the reaction MoCp(CO)2(NO)* + O* → MoCp(CO)(NO)* + CO2* on Mo(111); r2SCAN+rVV10//rev-vdW-DF2 (remark: this method puts whole depositions too far uphill); energy change of the surface reaction, each species adsorbed on its own 0.37 eV
reaction RuCp(CO)2* → RuCp(CO)* + CO* on Ru(10-15); r2SCAN+rVV10//rev-vdW-DF2 (remark: this method puts whole depositions too far uphill); energy change of the surface reaction, each species adsorbed on its own -0.82 eV
a-SiO2 slab with 4.1 surface OH per nm², reaction [C2F3O2]* + Hf(NMe2)4 → NMe2* + [C2F3O2]Hf(NMe2)3 (Hf(NMe2)4 = tetrakis(dimethylamido)hafnium) at a full inhibitor layer of CF3COOH (bound by CF3COOH + OH* → C2O2F3* + H2O; 3.4 per nm²), less one molecule per cell,, 1.45 nm² cell; optB88-vdW//r2SCAN+rVV10 (remark: not checked against measurements; one patch of a glass that a learned potential made; the separated products may be too high; the slab has a lower form); overall reaction energy, separated reactants to separated products -0.81 eV
H-transfer step from adsorbed SiH3F to the Ir(211) surface, SiH3F* → SiH2F* + H*; r2SCAN+rVV10//rev-vdW-DF2 (remark: not checked against measurements; a pose with a barely broken bond is lower); energy change of the surface reaction, each species adsorbed on its own -2.11 eV
H2O(ad) + O(ad) → 2 OH(ad) on (111)-oriented Rh; rev-vdW-DF2 (remark: not checked against measurements); energy change of the surface reaction, each species adsorbed on its own 0.26 eV